First-principles data

formula & space group & case & method & remark & result \\
\hline
WMo6 intermetallic & No. 12 & (110) surface plane, thickness t = 13.0 Å & DFT-PBE & - & density of states within about 0.2 eV of the Fermi energy 0.769 states/eV per atom \\
AuCu2Sn intermetallic & No. 63 & (001) surface plane, thickness t = 8.8 Å & PBE+D3(BJ) & - & density of states within about 0.2 eV of the Fermi energy 0.288 states/eV per atom \\
rock-salt nickel(II) oxide(001) surface & - & thickness t = 4.1 Å & DFT-PBE & not the ground state; doubtful & density of states within about 0.2 eV of the Fermi energy 0.405 states/eV per atom; spin polarization around the Fermi energy -23.51 % \\
Zr3Ga2 intermetallic & No. 127 & - & DFT-PBE & - & density of states within about 0.2 eV of the Fermi energy 1.077 states/eV per atom \\
titanium ruthenium oxide TiRuO4 & No. 65 & (010) surface plane, thickness t = 10.0 Å & DFT (r2SCAN) & - & density of states within about 0.2 eV of the Fermi energy 0.260 states/eV per atom; spin polarization around the Fermi energy -90.02 %; largest local magnetic moment (spin contribution) 1.176 Bohr magnetons \\
hafnium niobium carbide HfNbC2 & No. 166 & - & rev-vdW-DF2 & - & density of states within about 0.2 eV of the Fermi energy 0.324 states/eV per atom; average vF 6.270 10⁵ m/s \\
4H-silver(0001) surface & No. 194 & thickness t = 11.7 Å & revPBE & - & density of states within about 0.2 eV of the Fermi energy 0.281 states/eV per atom \\
PdAuSn2 intermetallic & - & (10-10) thin film, slab thickness of about 15 Å & DFT-PBE & - & density of states within about 0.2 eV of the Fermi energy 0.453 states/eV per atom \\
HfNi2Si2 & I4/mmm & (100) surface, 5.6 Å film & DFT-PBEsol & - & density of states within about 0.2 eV of the Fermi energy 0.752 states/eV per atom \\
TiGeSi(001) surface & No. 15 & thickness t = 8.6 Å & DFT-PBEsol & - & density of states within about 0.2 eV of the Fermi energy 0.812 states/eV per atom \\
HfTiGeSi3(100) surface & No. 5 & thickness t = 4.3 Å & DFT (r2SCAN) & - & density of states within about 0.2 eV of the Fermi energy 0.458 states/eV per atom \\
ZnCdO2 & - & (110) film, about 9 Å thick ({100} on the underlying cubic axes), with Mn for the outermost Cd & DFT (r2SCAN) & - & density of states within about 0.2 eV of the Fermi energy 0.051 states/eV per atom; spin polarization around the Fermi energy 66.15 %; largest local magnetic moment (spin contribution) 4.093 Bohr magnetons \\